Calculated properties

According to r2SCAN+rVV10, TiO2 anatase ((101) film at +0.5% biaxial strain, space group C2/m) (remark: not checked against measurements) has a strain energy relative to the unstrained cell of 1.6 meV per formula unit and a ⟨σ∥⟩ (tension positive) of 1.5 GPa.